Simulation summary

[hybrid DFT (HSE06)] theta-Al2O3 in C2/m, F on O's site next to N on O's site, charge +1, spin 1/2, on the O site with 3 Al at a mean 1.83 Å and the O site with 3 Al at a mean 1.79 Å, about C1 symmetry, nucleus: Al with 3 O at 1.75 to 1.79 Å and 1 N at 1.83 Å, 1.83 Å from the atom with the most spin (remark: the isotropic part lacks core polarization): isotropic hyperfine parameter a for ²⁷Al = -32.9 MHz, ²⁷Al anisotropic hyperfine constant b (A∥ = a + 2b) = -0.81 MHz
[PBEsol on HSE06 geometries] aluminum nitride (AlN), lithium replacing aluminum paired with silicon replacing aluminum (Li_{Al}–Si_{Al}), charge 0, spin 1/2, about C1 symmetry, nucleus: Al with 4 N at 1.87 to 1.91 Å, 1.89 Å from the atom with the most spin, the higher in isotropic coupling's size of 2 such (remark: the isotropic part lacks core polarization): isotropic hyperfine parameter a for ²⁷Al = -18.9 MHz, ²⁷Al anisotropic hyperfine constant b (A∥ = a + 2b) = 0.70 MHz